ε-Ti2N (space group P42/mnm), (100) surface, 12.4 Å film by SevenNet-0 (machine-learned potential) → surface energy 2.5 J/m²
TaNbMo<sub>2</sub>O<sub>11</sub> (space group R3m) by DFT (LDA) (remark: doubtful: it includes the strain energy of another functional's geometry) → formation energy -2.6 eV per atom
Ag<sub>3</sub>In<sub>2</sub>BiO<sub>6</sub> (space group C2/m), (010) surface plane, 10.2 Å thick film by PBEsol0 → theoretical band gap 3.3 eV
Ge<sub>3</sub>Si (space group R3m), (11-20) surface plane, 7.9 Å thick hydrogen-passivated film by HSE06@PBE → theoretical smallest direct gap 1.785 eV
Ga<sub>3</sub>PAs<sub>2</sub> (space group Imm2), (010) surface plane, 18.0 Å thick film by PET-OMat-S+D3(BJ) (machine-learned potential) → surface energy 0.8 J/m²
GeSi<sub>3</sub>O<sub>8</sub> (space group Cmmm) by PBE0@PBE → theoretical widest gap near the Fermi level 6.329 eV, theoretical gap between filled and empty levels 6.329 eV
Sc<sub>3</sub>InN<sub>4</sub> (space group Cmmm), neutral v<sub>Sc</sub> (site 1 of 2), 32-atom supercell, referenced to the pure elements by PET-OMat-S+D3(BJ) (machine-learned potential) → formation energy 9.4 eV
stannite Cu<sub>2</sub>ZnSnS<sub>4</sub>, neutral v<sub>Sn</sub>, 32-atom supercell by DFT-PBEsol → mean outward shift of the defect site's first shell of neighbours -0.168 Å, largest shift of a host atom 0.173 Å
TiVO<sub>4</sub> (space group Cmmm), (100) surface plane, 13.0 Å thick film by DFT-PBE (remark: doubtful) → work function 5.7 eV
Au<sub>2</sub>BrCl (space group I-4m2) by GW (G0W0@PBEsol) → theoretical band gap 2.2 eV
Cu<sub>2</sub>TeS<sub>2</sub>Se<sub>2</sub> (space group Fmm2), isolated sheet, 2L by PBE+D3(BJ) (remark: doubtful: the gap is so narrow that the bands may be crossed or inverted) → theoretical smallest direct gap 0.145 eV
Si2CGe (space group Cm) by RPBE → density of states within about 0.2 eV of the Fermi level 0.127 states/eV per atom
Ta<sub>2</sub>O<sub>5</sub> (space group Cmmm) by DFT (LDA) → theoretical widest gap near the Fermi level 1.922 eV, theoretical gap between filled and empty levels 1.922 eV; vs experiment: Ta2O5 (phase not stated): band gap 3.9 eV
Ag2NiSn (space group P4/nmm), neutral Ag-on-Sn antisite, 32-atom cell by DFT-PBE → density of states within about 0.4 eV of the Fermi level 0.463 states/eV per atom
SnGe<sub>3</sub>Si<sub>2</sub>N<sub>8</sub> (space group Pm), neutral v<sub>N</sub> (site 2 of 8), 28-atom supercell by DFT-PBE → net spin moment of the cell 0.959 μB, largest spin moment on one atom 0.526 μB
YAuGe (space group Cmc2<sub>1</sub>), Lu<sub>Y</sub>, 1 of 8 replaced by DFT (r2SCAN) → substitution energy 0.3 eV